First-principles data

CaBi2InO6 (space group R3) was studied in r2SCAN, where its E_hull equals 76 meV per atom, its cohesive energy (E_coh) equals 4.33 eV atom⁻¹, its mass density equals 7.51 g cm⁻³ and its energy of formation including the spin-orbit interaction equals -1.625 eV atom⁻¹. Within r2SCAN, La2AuGa3 (space group Fmmm) is found to have an unscreened plasma energy of the conduction electrons of 2.92 eV, a minimum unscreened plasma energy over polarizations of 2.66 eV, a lowest bulk plasmon energy of 13.03 eV, a solar absorptance at zero transmittance of 48 %, a daylight transmittance of a 10 nm film of 31 % and a spectral extent of optical hyperbolicity of 0.00 eV.